Computed values

ωB97X-D3(BJ) predicts that the gas-phase protolysis transition state [RhF6···(CH3)3CNH2]‡ leading to Rh((CH3)3CNH)F5 + HF (quartet path) has a breaking Rh–F bond length of 2.75 Å, a bond order (Mayer) of the Rh–F bond undergoing cleavage of 0.16, a breaking H–N bond length of 1.61 Å, a bond order (Mayer) of the H–N bond undergoing cleavage of 0.12, a d(Rh–N) of the forming bond of 2.75 Å and a MBO(Rh···N) for the bond being formed of 0.19.